Calculated properties

- Co1 La1 [P6_3/mmc, hexagonal], ε_biax = +1% in the (0001) plane, all other strains zero: PBEsol+SOC (remark: doubtful) total magnetic moment per atom 0.27 μ_B/atom
- PrIrSi [P4/nmm]: DFT-HSE06 total magnetic moment per atom 0.75 μ_B/atom
- Se3 Sn1 Te1 V1 [Pm, monoclinic]: r2SCAN+D3(BJ) total magnetic moment per atom 0.23 μ_B/atom
- Gd4 P1 Sn1 Te2 [P2/m, monoclinic]: DFT-r2SCAN total magnetic moment per atom 3.55 μ_B/atom
- Fe1 Ga4 Mn4 Ni4 Ru3 [P-43m, cubic], +1.5% [111] uniaxial strain, lateral dimensions fixed: DFT-PBEsol total magnetic moment per atom 1.00 μ_B/atom
- Co2 O4 Pd1 Si1 [Fmm2, orthorhombic], +1.5% biaxial strain parallel to (001): DFT-HSE06 total magnetic moment per atom 0.75 μ_B/atom
- Mn3 Sn1 [Fm-3m, cubic], ε_[001] = -4.5%, uniaxial: r2SCAN+rVV10 (remark: not the ground state) total magnetic moment per atom 2.73 μ_B/atom
- Co4 Cu1 Ni1 [P3m1, trigonal]: DFT-PBEsol total magnetic moment per atom 1.17 μ_B/atom
- Br3 Co1 K1 [P6_3/mmc, hexagonal], magnetic ordering: ferromagnetic: PBEsol+SOC total magnetic moment per atom 0.60 μ_B/atom
- Br6 Cd1 Cr1 K1 [P312, trigonal], +1% biaxial strain parallel to (0001): DFT-PBEsol total magnetic moment per atom 0.33 μ_B/atom
- Co3 Ni2 Pt1 [P2/m, monoclinic], ε_[010] = +0.75%, uniaxial: DFT-PBEsol total magnetic moment per atom 1.14 μ_B/atom
- C6H18Cr2N12 [R-3, rhombohedral], at 2 GPa: DFT-r2SCAN total magnetic moment per atom 0.16 μ_B/atom
- Te3 Ti1 [P4/mmm, tetragonal]: SCAN+rVV10 total magnetic moment per atom 0.51 μ_B/atom
- Hf1 S2 Se2 V1 [P-3m1, trigonal]: DFT-PBEsol total magnetic moment per atom 0.16 μ_B/atom
- Eu1 Ga2 Mg5 [Immm, orthorhombic]: PBEsol+SOC total magnetic moment per atom 0.86 μ_B/atom
- Ni3 Pb1 [Pm-3m, cubic], at the lattice parameters of Pd3Pb: DFT-r2SCAN total magnetic moment per atom 0.41 μ_B/atom
- B2 CoFe [Pm-3m, cubic]: DFT-HSE06 total magnetic moment per atom 2.47 μ_B/atom [expt.: saturation moment per atom 2.4 μB (nearly complete atomic order)]
- Ba1 Ir1 O6 Ta1 [P312, trigonal]: SCAN+rVV10 total magnetic moment per atom 0.22 μ_B/atom
- Co5 Ni5 Pd2 [C2/m, monoclinic]: DFT-PBEsol total magnetic moment per atom 1.04 μ_B/atom
- Cs1 Mn1 O6 Os1 [P-31m, trigonal]: DFT-PBEsol total magnetic moment per atom 0.19 μ_B/atom
- Ir1 Mn1 P1 [P-62m, hexagonal]: optB88-vdW total magnetic moment per atom 1.04 μ_B/atom
- CrInTe4 [P2/m], -4.5% uniaxial strain along [010], other dimensions held: M06-SX total magnetic moment per atom 0.00 μ_B/atom
- Fe4 Ti3 [I4/mmm, tetragonal]: DFT-PBEsol (remark: doubtful) total magnetic moment per atom 0.91 μ_B/atom
- Ag1 Al4 Co2 [R-3m, rhombohedral], magnetic ordering: ferromagnetic: r2SCAN-L total magnetic moment per atom 0.20 μ_B/atom